At the PBEsol ΔSCF on r²SCAN+rVV10 geometries level, a C atom (bonded to 2 H, N and C; one of 4 alike) of intact adsorbed SiH2(NEt2)2 on clean MgO(100) (coverage 0.57 per nm²) (remark: not checked against measurements) shows a C 1s XPS binding-energy shift from gaseous BDEAS C bonded to 2 H, N and C of -1.23 eV.

At the r2SCAN meta-GGA level, B substituting for Ni in amorphous Ni50Zr50 (mean over sites) (remark: this method missed its lab check; a learned potential made the glass; only 2 sites gave a value; sites were chosen for an easy hop of the host's atom) shows a vacancy-hop activation energy relative to Ni self-diffusion (migration barrier difference minus binding energy) of 0.53 eV.

At the HSE06 ΔSCF on r²SCAN+rVV10 geometries level, an F atom (bonded to 3 In of the surface) of reacted MoF6 (split into F5MoO (with O from the slab, on In) and F (on In)) on hydroxylated bixbyite In2O3(111) substrate with 3.4 × 10¹⁴ bridging OH groups/cm² (coverage 0.56 per nm²) (remark: not checked against measurements; other products may be lower) shows a F 1s XPS chemical shift referenced to the F atom bonded to Mo in the free MoF6 molecule of -4.11 eV.

At the r2SCAN meta-GGA level, an O atom (bonded to 2 In and 1 Ga; to 2 In and 2 Ga without the defect; 3.62 Å from the defect) at interstitial H (charge -1; as a hydroxyl; nearest metals Ga at 2.3 Å, Zn at 2.6 Å, In at 2.7 Å, Ga at 2.7 Å and Ga at 3.0 Å) in amorphous multicomponent oxide with In, Ga and Zn cations in a mole ratio of 3:2:1 (remark: such values missed their lab check; a learned potential made the glass; it may ionize in a larger cell; metals trap two of the electrons, and in HSE06 such forms are almost never as stable as charge +1) shows a ¹⁷O C_Q of 3.87 MHz and an asymmetry parameter of the nuclear quadrupole interaction of 0.73.

At the rev-vdW-DF2//r²SCAN+rVV10 level, the reaction Y-O-H* + ZrCl4 → Y-O-ZrCl3* + HCl (next cycle's ligand exchange; following O-H* + YCp3 → O-Y(C5H5)2* + CpH and then O-Y(C5H5)2* + H2O → O-Y(C5H5)(OH)* + CpH and then O-Y(C5H5)(OH)* + H2O → O-Y(OH)2* + CpH; the grafted Y is bonded to three O and one OH of the surface) on α-cristobalite SiO2(101) surface with 4.9 single silanol groups/nm² (1.63 nm² cell) (remark: r2SCAN+rVV10 missed its lab check on barriers; a surface group had already gained or lost an atom, unlike in the equation; the starting fragment isn't quite the equation's) shows a reaction barrier with respect to the adsorbed initial state of 1.09 eV, an energy of the activated complex with the isolated reactants taken as zero of -1.18 eV, a reverse activation energy relative to the adsorbed products of 0.05 eV and an overall energy barrier including desorption (largest rise from any state to a subsequent one) of 1.66 eV.

At the r²SCAN+rVV10 level, non-polar orthorhombic (Pbcn) HfO2 with N on 1.56% of the anion sites and H on 1.56% of the anion sites (stress-free, Hf32O62NH cell) shows a mean net Bader charge of Hf of 2.73 e, a mean net Bader charge of O of -1.37 e, a mean net Bader charge of N of -1.70 e and a mean net Bader charge of H of -0.67 e.

According to r2SCAN meta-GGA, W-site Bi in tungsten disilicide (WSi2) (I4/mmm) has a q_Bader(Bi) of 0.37 e, a magnetic moment on the Bi atom of 0 μ_B, a relaxation volume of 19.5 Å^3, a d_min(Bi-Si) of 2.78 Å and a d_min(Bi-W) of 3.21 Å.

According to HSE06 ΔSCF on r²SCAN geometries, a random atom in non-crystalline Ga-Zn oxide of metal composition Ga:Zn = 5:1 (defect-free) (remark: not checked against measurements; a learned potential made the glass) has a mean Ga 2p core-level binding-energy shift over 16 sites (relative to the Ga mean in the defect-free film) of -0.07 eV, a lowest Ga 2p core-level shift among 16 sites, relative to the mean Ga 2p binding energy of the defect-free film of -0.42 eV, a highest Ga 2p core-level shift among 16 sites, relative to the mean Ga 2p binding energy of the defect-free film of 0.43 eV, a dispersion (1 s.d.) of gallium 2p core-level shifts among 16 sites of 0.25 eV, a Ga 2p BE shift vs. the defect-free film's Ga mean (average of the 6 sites with 4 O as bonded neighbors) of 0.00 eV and a Ga 2p BE shift vs. the defect-free film's Ga mean (average of the 10 sites with 5 O as bonded neighbors) of -0.11 eV.

According to harmonic transition-state theory on rev-vdW-DF2, the reaction Ti(CH3)(Cp)* → Ti(CH3)* + (Cp)* on Si/Ti-terminated C54-TiSi2(131) (axes a < b < c) (remark: this method missed its lab check on barriers; the saddle has no imaginary mode on a rigid slab; the surface itself rearranges; the barrier may be too low, as DFT didn't follow the whole path; a much lower path may exist; DFT didn't follow the whole path) has a log₁₀ of the forward rate constant kf (s⁻¹) at 200 °C of -7.2, a log₁₀ of the forward rate constant kf (s⁻¹) at 300 °C of -3.7, a log₁₀ of the forward rate constant kf (s⁻¹) at 400 °C of -1.3 and a log10 of the reverse rate constant in s⁻¹ at 300 °C, per site at unit coverages of 3.6.

According to rev-vdW-DF2, the reaction Ni(CH2CHCH2)(Cp)* → Ni(cyclo[CCHCHCHCH])(CH2CHCH2)* + H* on Ni-terminated δ-Ni2Si(100) (axes b < a < c) precovered with 5.7 CH3 per nm² (1.05 nm² cell) (remark: this method missed its lab check on clean surfaces' barriers; the layer rearranges into a higher form than its reference, and a lower one may exist; the barrier may be too low, as DFT didn't follow the whole path) has an activation energy from the adsorbed reactant of 0.57 eV.

According to optB86b-vdW, a bilayer of WSSe (S-W-Se from the bottom) on WSSe (Se-W-S from the bottom) in AbA BcB stacking (at -4% biaxial strain, sites lettered from the bottom, anions in capitals) (remark: not checked against measurements) has an electrostatic potential step Δφ across the slab (vacuum above minus below) of -56.3 mV, a frequency of the shearing vibration between rigid layers of 15.5 cm-1, an interlayer breathing frequency ωLB in the rigid-layer model of 26.6 cm-1, a valence-band splitting Δv(K) between the two highest bands of 59 meV and an average electrostatic potential at the top-layer atoms relative to the bottom-layer atoms of -54.4 mV.

According to LAK on r²SCAN geometries, an O atom (bonded to 1 In and 2 Zn; 3.94 Å from the defect) at interstitial H (charge -1; as H on metal; nearest metals Zn at 1.6 Å, In at 2.3 Å, In at 2.6 Å, Zn at 3.7 Å and Ga at 3.7 Å) in amorphous multicomponent oxide with In, Ga and Zn cations in a mole ratio of 3:1:1 (remark: such values missed their lab check; a learned potential made the glass; usually not the lowest form at this charge; includes a lasting rearrangement of the glass) has a ¹⁷O C_Q of 3.90 MHz.